a cubic AlGeIr(110) slab [F4̄3m, No. 216] was studied in r2SCAN, where its electron work function equals 4.66 eV.